Simulation summary

Q: What does DFT-PBEsol give for tetragonal HfAlC2 in P4/mmm, tetragonal (uniaxial ε_[001] = +2.4%, ε⊥ = 0)?
A: The lowest Γ-point phonon frequency excluding acoustic modes (imaginary reported as negative) is 107.5 cm-1.

Task: estimate the HISS result for cubic Au4Si in Im-3m, cubic.
Answer: calculated VBM–CBM gap 0.00 eV